DFT results

Within r2SCAN, rhombohedral Mg2O6SbV (R3) (at 600 kelvin) is found to have a median phonon MFP for thermal transport of 21 nm, a thermal-conductivity-weighted median phonon group velocity of 4.1 km s⁻¹ and a median phonon lifetime (heat-carrying modes) of 4.9 ps.
tetragonal FeMgO4Rh (P4_122) (at 300 kelvin) was studied in r2SCAN+U, where its median phonon MFP for thermal transport equals 190 nm, its thermal-conductivity-weighted median phonon group velocity equals 3.7 km s⁻¹ and its median phonon lifetime (heat-carrying modes) equals 45 ps.
rhombohedral NaS2Tb (R-3m) (at 300 kelvin) was studied in r2SCAN, where its median phonon MFP for thermal transport equals 20 nm, its thermal-conductivity-weighted median phonon group velocity equals 2.3 km s⁻¹ and its median phonon lifetime (heat-carrying modes) equals 8.6 ps.
CdCr2S4 thiospinel (at 600 kelvin) was studied in r2SCAN, where its median phonon MFP for thermal transport equals 54 nm, its thermal-conductivity-weighted median phonon group velocity equals 2.7 km s⁻¹ and its median phonon lifetime (heat-carrying modes) equals 18 ps.